First-principles data

In2AlAs3 in I-4m2, -2% uniaxial strain along [110] by MACE-MPA-0 (machine-learned potential) (remark: without LO-TO splitting) -> highest-frequency Γ mode without LO–TO splitting 322 cm^-1